Within DFT (r2SCAN), Sr2SnS4 (strontium tin sulfide) (Pbam, #55) is found to have an E_form of -1.62 eV per atom.
Within DFT (r2SCAN), ZnAl2ZrN4 (zinc aluminum zirconium nitride) (P6_3mc, #186) is found to have an E_form of -1.35 eV per atom.
ZrCu2Zn (Fm-3m) was studied in DFT (PBE), where its E_form equals -0.24 eV per atom.
Within r2SCAN+rVV10, K4CdBi2 intermetallic (R-3m, #166) is found to have an E_form of -0.46 eV per atom.
Within r2SCAN+rVV10, Sc2Sn3I8Br4 (C2/m) is found to have an E_form of -1.07 eV per atom.
manganese orthogermanate (Mn2GeO4) (Cmcm, #63) was studied in r2SCAN+U, where its E_form equals -1.98 eV per atom.
Within hybrid DFT (HSE06), Na3ScO2(N3)2 (R-3m) is found to have an E_form of -0.95 eV per atom.
Within DFT (r2SCAN), Mg2ZnWO6 (magnesium zinc tungsten oxide) (R3, #146) is found to have an E_form of -2.47 eV per atom.
RbAuI2 (P6222) was studied in DFT (PBE), where its E_form equals -0.74 eV per atom.
Within DFT (PBE), LiSc4Sn3 intermetallic (P-6c2, #188) is found to have an E_form of -0.58 eV per atom.
Fr2PdBr2Cl2 (I4/mmm, #139) was studied in r2SCAN+rVV10, where its E_form equals -1.49 eV per atom.
Within DFT (r2SCAN), Mn2BeAl (Fm-3m) is found to have an E_form of -0.14 eV per atom.
Within r2SCAN+D4, LiH2PO4·H2O (P1, #1) is found to have an E_form of -1.70 eV per atom.
LiNbCoGa intermetallic (F-43m, #216) was studied in DFT (PBE), where its E_form equals -0.33 eV per atom.
CrReO4 (chromium rhenium oxide) (C2/m, #12) was studied in r2SCAN+U, where its E_form equals -2.05 eV per atom.
Ba2ThO4 (barium thorium oxide) (Pbam, #55) was studied in r2SCAN+rVV10, where its E_form equals -3.45 eV per atom.